First-principles data

[PBE] TaVTeSe7 (P1, #1): formation energy = -0.42 eV atom⁻¹
[PBE+D3] InGaAl2O6 (Cm, #8) (remark: doubtful: it includes the strain energy of another functional's geometry): formation energy = -2.23 eV atom⁻¹
[PBEsol] HfZrTiSiO8 (Imm2, #44): formation energy = -3.18 eV atom⁻¹
[SCAN] Al6SbP2As3 (P31m, #157) (remark: doubtful: it includes the strain energy of another functional's geometry): formation energy = -0.57 eV atom⁻¹
[SevenNet-l3i5 (machine-learned potential)] zinc-blende TiC (F-43m): formation energy = -0.16 eV atom⁻¹; vs measured: TiC (NaCl type, Fm-3m): formation enthalpy -185 kJ/mol, or -0.959 eV/atom (298 K)
[PET-MAD-S 1.6+D3(BJ) (machine-learned potential)] ZnSiN2 (zinc silicon nitride) (R3m, #160): formation energy = -0.74 eV atom⁻¹
[LDA] SnSiO4 (Pmmm) (remark: doubtful: it includes the strain energy of another functional's geometry): formation energy = -2.32 eV atom⁻¹
[PBE] PdSi (palladium monosilicide) (P213, #198): formation energy = -0.37 eV atom⁻¹; vs measured: PdSi (Pnma): formation enthalpy -57.7 kJ/mol (298 K)
[PET-OMat-S (machine-learned potential)] B6As (R-3m): formation energy = -0.14 eV atom⁻¹
[PBE] BaSrZnTeO6 (F-43m, #216): formation energy = -1.80 eV atom⁻¹
[PBE+D3(BJ)] Zr3TaTe8 (P2/m, #10): formation energy = -0.75 eV atom⁻¹
[MACE-MPA-0 (machine-learned potential)] Mn6ZnGaN2 (Fm-3m, #225): formation energy = -0.34 eV atom⁻¹
[optB88-vdW] Bi3SbSeTe5 (Cm, #8) (remark: doubtful: it includes the strain energy of another functional's geometry): formation energy = -0.21 eV atom⁻¹
[PBEsol] Fe6CoNiB8 (C2, #5): formation energy = -0.44 eV atom⁻¹
[LAK] In4BrClI2 (Cm, #8) (remark: doubtful: it includes the strain energy of another functional's geometry): formation energy = -0.88 eV atom⁻¹
[rVV10] Hf3Zr2TiC3N3 (P31m, #157) (remark: doubtful: it includes the strain energy of another functional's geometry): formation energy = -1.17 eV atom⁻¹